PET-OMAD-S (machine-learned potential) predicts that Zr2NbRu3Si3 (Amm2, no. 38) (ε_[010] = -2%, uniaxial) has a volume of 15.1 Å3/atom.